Computed values

When MnTiTe4 (C2/m) (at p = 8 GPa) is calculated with r2SCAN, the density of states within about 0.2 eV of the Fermi level is 0.381 states/eV per atom, the spin polarisation near the Fermi level is 47.47 % and the largest spin moment on one atom is 3.513 μB.

When Pt5PdFe3Mn (Pmm2) (in the unit cell of MnFe3PdNi5) is calculated with r2SCAN (remark: doubtful: it relaxed to a cell whose proportions differ from the given one's by over 8%), the density of states within about 0.2 eV of the Fermi level is 0.588 states/eV per atom, the spin polarisation near the Fermi level is -26.96 %, the shear modulus (Hill average) is 144.6 GPa, the Young's modulus (Hill average) is 394.5 GPa, the largest spin moment on one atom is 3.668 μB and the Poisson's ratio (Hill average) is 0.364.